Calculated properties

Formula & Case & Method & Isotropic ¹¹B hyperfine coupling a [MHz] & Axial ¹¹B hyperfine coupling b (A∥ = a + 2b) [MHz] & Quadrupole coupling eQVzz/h of ¹¹B [MHz] & Net spin on the atom (in its Voronoi cell) [electrons] \\
\hline
h-boron nitride & N vacancy (VN), at the measured lattice, charge 0, spin 1/2, about Cs symmetry, nucleus: B with 2 N at 1.46 to 1.48 Å, 2.42 Å from the atom with the most spin, mean of 2 alike & PBEsol on HSE06 geometries & 42.9 & 11.2 & 2.37 & 0.188 \\